{"compound": "CsCl-type TiOs", "method": "r2SCAN meta-GGA", "total DOS at the Fermi energy calculated with SOC [per eV per atom]": 0.16, "cohesive energy with SOC [eV/atom]": 7.02}
{"compound": "tetragonal Au1 Na2 O2", "space_group": "I4/mmm", "method": "r2SCAN meta-GGA", "total DOS at the Fermi energy calculated with SOC [per eV per atom]": 0.48}
{"compound": "orthorhombic Cu1 Gd2 Ir2", "space_group": "Immm", "method": "r2SCAN meta-GGA", "total DOS at the Fermi energy calculated with SOC [per eV per atom]": 0.62}
{"compound": "tetragonal ordered W0.625Mo0.375", "space_group": "P4/mmm", "method": "r2SCAN meta-GGA", "total DOS at the Fermi energy calculated with SOC [per eV per atom]": 0.44}
{"compound": "hexagonal Ge1 Ir1 Zr1", "space_group": "P-62m", "method": "r2SCAN meta-GGA", "total DOS at the Fermi energy calculated with SOC [per eV per atom]": 0.54}
{"compound": "orthorhombic Au1 Pd5 Ti6", "space_group": "Cmmm", "method": "r2SCAN meta-GGA", "total DOS at the Fermi energy calculated with SOC [per eV per atom]": 0.79}
{"compound": "hexagonal ThMg2", "method": "r2SCAN meta-GGA", "total DOS at the Fermi energy calculated with SOC [per eV per atom]": 0.87}
{"compound": "hexagonal S8 Sb1 Ta3", "space_group": "P6_3mc", "method": "r2SCAN meta-GGA", "total DOS at the Fermi energy calculated with SOC [per eV per atom]": 0.31}
{"compound": "monoclinic Cu1 Pt1 Te4", "space_group": "P2/m", "method": "r2SCAN+rVV10", "total DOS at the Fermi energy calculated with SOC [per eV per atom]": 0.51}
{"compound": "hexagonal Pt5 W1", "space_group": "P-62m", "method": "r2SCAN meta-GGA", "total DOS at the Fermi energy calculated with SOC [per eV per atom]": 1.01, "cohesive energy with SOC [eV/atom]": 5.71}
{"compound": "rhombohedral Au12 Cu6 Ge1", "space_group": "R-3", "method": "r2SCAN meta-GGA", "total DOS at the Fermi energy calculated with SOC [per eV per atom]": 0.29}
{"compound": "cubic Al1 Pd1 Pt1 Sc1", "space_group": "F-43m", "method": "r2SCAN meta-GGA", "total DOS at the Fermi energy calculated with SOC [per eV per atom]": 0.45}